First-principles data

h-BN (P63/mmc), magnesium–hydrogen defect pair (Mg_B–H_i), at the measured lattice, charge +1, spin 1/2, about C1 symmetry, nucleus: B with 3 N at 1.44 Å, 1.44 Å from the atom with the most spin
functional: PBEsol on HSE06 geometries
a_iso(¹¹B): -11.0 MHz
¹¹B anisotropic hyperfine constant b (A∥ = a + 2b): 2.37 MHz
boron-11 quadrupole coupling constant (QCC): 3.48 MHz
Voronoi spin population of the atom: 0.003 electrons